triclinic C14H13BrN2O2S [P-1]; r2SCAN+rVV10; mh* at 20° from [1−10] 5.6 m_e; mh* at 10° from [01−1] 9.5 m_e
tetragonal InPt2EuSi [P4/nmm]; r²SCAN; average atomic basin volume of europium from Bader analysis 18.6 Å^3; average atomic basin volume of platinum from Bader analysis 24.9 Å^3; average atomic basin volume of indium from Bader analysis 19.6 Å^3; average atomic basin volume of silicon from Bader analysis 11.6 Å^3